- Li$_{4}$B$_{3}$N$_{3}$Te$_{2}$ (space group P321): HSE06 with spin-orbit coupling HSE06 Rashba coefficient α$_{R}$ at the CBM 0.03 eV Å, HSE06 VBM valley splitting 0.000 meV, difference between the minimum direct gap and the fundamental gap (HSE06+SOC) 0.10 eV